DFT results

Zr2Co2Sn, (100) thin film, approximately 11 Å thick, indexed in the unit cell of the ordered structure / DFT (PBEsol) / electron work function: 3.5 eV
VNbO4(1 0 0) surface (Cmm2, orthorhombic), d_slab = 13.1 Å / DFT (r2SCAN) / electron work function: 4.7 eV
Y3CoTe(1 1 0) surface (P21/m, monoclinic), d_slab = 6.9 Å / DFT (PBEsol) / electron work function: 3.2 eV
HfRhAs, (10-10) film, about 11 Å thick (on the ordered crystal's own axes), with Cr for the outermost Hf / DFT (r2SCAN) / electron work function: 4.4 eV
MoReS3Se (P2/m, monoclinic), two-dimensional structure, 2 layers thick / DFT (r2SCAN) / electron work function: 4.4 eV
Zr2MoRh(1 1 0) surface (Fm-3m, cubic), d_slab = 4.6 Å / rev-vdW-DF2 / electron work function: 4.3 eV
HfVAu4(1 1 0) surface (P4/mmm, tetragonal), d_slab = 7.4 Å / DFT (PBEsol) / electron work function: 4.7 eV
TiNbAlN(11-20) surface (P-6m2, hexagonal), d_slab = 6.0 Å / r2SCAN+SOC / electron work function: 3.4 eV